First-principles data

PBEsol+D3(BJ) run on Mg2KRbSb2 (P4mm, tetragonal) finished: calculated bandgap energy = 1.2 eV
r²SCAN+rVV10 run on Sr4SbP2 (I-42d) finished: electronic DOS in a window of about ±0.4 eV centered on the Fermi energy = 0.761 states/eV per atom
MS0 run on MnPdCaGe2 (100) (I-4m2, tetragonal), thickness t = 4.1 Å finished: magnetic moment per atom = 0.9 μB/atom
PBEsol run on fct PtCo, Zr substituting for Co, 1-in-16 replacement finished: electronic DOS in a window of about ±0.4 eV centered on the Fermi energy = 1.127 states/eV per atom, spin polarization near E_F = -57.90 %, total spin moment m_s of the cell = 32.97 Bohr magnetons, largest atomic spin magnetic moment = 1.932 Bohr magnetons
HSE06 run on WNb (010) (Amm2, orthorhombic), thickness t = 11.2 Å finished: vacuum work function = 3.7 eV
HSE06 run on KBS2 (R-3c), (11-20) surface, 7.8 Å film finished: calculated bandgap energy = 3.9 eV
r²SCAN+rVV10 run on Ni2As (Fm-3m, cubic), Fe substituting for Ni, 1-in-16 replacement finished: ΔE_sub = 0.4 eV
PBEsol run on SnIrTiNa (F-43m, cubic) finished: photon energy at which the absorption coefficient reaches 10 μm⁻¹ = 1.514 eV, optical reflectivity at a wavelength of 589 nm = 60.57 %, real refractive index (589 nm) = 3.922, imaginary part of the refractive index at 589 nm = 3.945, real refractive index (193 nm) = 1.704, imaginary part of the refractive index at 193 nm = 2.361